DFT results

| crystal | symmetry | system | theory | total magnetic moment per atom [μB per atom] |
|---|---|---|---|---|
| NbCr3C4 | Pm-3m, #221 | -3% biaxial strain in the (001) plane, other dimensions held | r2SCAN | 0.78 |